BiGaTe (Cm), F incorporated on the Te sublattice (F_Te), 2a site (0.25, 0, 0.68), most favorable growth conditions for the defect | r2SCAN+rVV10 with HSE06 band edges | formation energy with Fermi level in mid gap 1.52 eV